First-principles data

Cl-terminated Si(111) with one Cl per top-layer Si atom, etch step (*Si)3SiCl + Cl(g) → (*Si)2SiCl2 + *Si• (Cl• breaking the Si-Si back bond), A = 1.15 nm² per surface cell / r2SCAN+rVV10 (remark: without the halogen atom's spin-orbit coupling) / zero-point energy change upon adsorption prior to reaction 0 eV / zero-point energy correction to the reaction energy, from separated reactants to product 0.03 eV